First-principles data

DFT (r2SCAN) gives the (010) VMo₄ surface (space group C2/m) (4.4 Å slab) a WF of 4.50 eV.

r2SCAN+rVV10 gives the (001) ZrNiSi surface (space group P4/nmm) (19.0 Å slab) a WF of 3.10 eV.

DFT-PBEsol predicts that the (100) HfTi₂Al₂ surface (space group P4/mbm) (11.1 Å slab) has a WF of 3.93 eV.

MS-PBEl gives the (010) ScWO₄ surface (space group Cmmm) (10.4 Å slab) a WF of 3.96 eV.